Simulation summary

## prereaction complex for gas-phase formation of WO(PH$_2$)Cl$_3$ and HCl from WOCl$_4$ and PH$_3$ by protonolysis, singlet
ωB97X-D3(BJ) results
r(H–Cl) for the bond made in the reaction: 3.31 Å
Mayer bond order for the hydrogen–chlorine bond established in the course of the reaction: 0.00

## prereaction complex for gas-phase formation of Zr(CH$_3$O)$_3$Cl and HCl from Zr(CH$_3$O)$_2$Cl$_2$ and CH$_3$OH by protonolysis, singlet
ωB97X-D3(BJ) results
r(H–Cl) for the bond made in the reaction: 2.65 Å
Mayer bond order for the hydrogen–chlorine bond established in the course of the reaction: 0.02

## first-order saddle point on the gas-phase protolysis pathway from TiCl$_4$ + HBr to TiBrCl$_3$ + HCl, singlet path
ωB97X-D3(BJ) results
forming H–Cl bond length: 1.53 Å
Mayer bond order of the developing hydrogen–chlorine bond: 0.47

## prereaction complex for gas-phase formation of B(OH)$_3$ and HCl from BCl(OH)$_2$ and H$_2$O by protonolysis, singlet
ωB97X-D3(BJ) results
r(H–Cl) for the bond made in the reaction: 2.62 Å
Mayer bond order for the hydrogen–chlorine bond established in the course of the reaction: 0.04

## prereaction complex for gas-phase formation of Sn(OH)$_2$Cl$_2$ and HCl from Sn(OH)Cl$_3$ and H$_2$O by protonolysis, singlet
ωB97X-D3(BJ) results
r(H–Cl) for the bond made in the reaction: 2.76 Å
Mayer bond order for the hydrogen–chlorine bond established in the course of the reaction: 0.00

## prereaction complex for gas-phase formation of Y(NH$_2$NH)Cl$_2$ and HCl from YCl$_3$ and N$_2$H$_4$ by protonolysis, singlet
ωB97X-D3(BJ) results
r(H–Cl) for the bond made in the reaction: 2.79 Å
Mayer bond order for the hydrogen–chlorine bond established in the course of the reaction: 0.03

## first-order saddle point on the gas-phase protolysis pathway from SnCl$_2$ + HBr to SnBrCl + HCl, singlet path
ωB97X-D3(BJ) results
forming H–Cl bond length: 1.65 Å
Mayer bond order of the developing hydrogen–chlorine bond: 0.37

## the reactant complex of the gas-phase protolysis Ta(CH3O)3Cl2 + CH3OH → Ta(CH3O)4Cl + HCl, singlet
ωB97X-D3(BJ) results
r(H–Cl) for the bond made in the reaction: 2.44 Å
Mayer bond order for the hydrogen–chlorine bond established in the course of the reaction: 0.04

## the reactant complex of the gas-phase protolysis Hf(CH3O)2Cl2 + CH3OH → Hf(CH3O)3Cl + HCl, singlet
ωB97X-D3(BJ) results
r(H–Cl) for the bond made in the reaction: 2.62 Å
Mayer bond order for the hydrogen–chlorine bond established in the course of the reaction: 0.03

## pre-reaction complex of the gas-phase protolysis IrCl(CO)3 + (CH3)2NNH2 → Ir(CH3N(CH3)NH)(CO)3 + HCl, singlet spin state
ωB97X-D3(BJ) results
r(H–Cl) for the bond made in the reaction: 2.41 Å
Mayer bond order for the hydrogen–chlorine bond established in the course of the reaction: 0.07